DFT results

crystal & symmetry & functional & remark & lowest zone-center optical phonon frequency (negative if imaginary) [1/cm] \\
\hline
ZrY$_{2}$O$_{2}$ & I4/mmm & r2SCAN & - & 71.60 \\
GaW$_{4}$Te$_{4}$Se$_{4}$ & F$\bar{4}$3m & SevenNet-0 (machine-learned potential) & - & 34.50 \\
Cu$_{3}$Ag$_{5}$ & Amm2 & PET-OMAD-S (machine-learned potential) & - & 69.27 \\
AgRh$_{5}$ & Cmmm & SevenNet-0 (machine-learned potential) & - & 85.41 \\
AgCoW$_{2}$ & Pmm2 & EAM (force field) & - & -42.68 \\
AlTaZr & P6$_{3}$/mmc & PBEsol & - & 106.4 \\
Mn2Al5Ga & Pbam & PET-OMat-S (machine-learned potential) & not the ground state & 87.55 \\
TaWNiAl5 & Pmm2 & PBEsol & - & 109.1 \\
Be$_{2}$Cd$_{3}$S$_{3}$Te$_{2}$ & I$\bar{4}$m2 & r2SCAN & - & 36.21 \\
Zn$_{3}$CoMg$_{2}$ & R$\bar{3}$m & HSE06 & - & 91.59 \\
CuCoRhNb & F$\bar{4}$3m & MACE-MPA-0 (machine-learned potential) & - & 180.0 \\
MgFe$_{2}$MnN & P4/mmm & r2SCAN & doubtful: it relaxed to a cell whose proportions differ from the given one's by over 8% & 137.7 \\